LaAg4In (space group Cmmm, No. 65)
functional: SOGGA
density of electronic states g(E) within roughly 0.2 eV on either side of the Fermi level: 0.490 states/eV per atom

Cd3GeN (space group Pm-3m)
functional: r2SCAN+SOC
enthalpy of formation: 0.50 eV per atom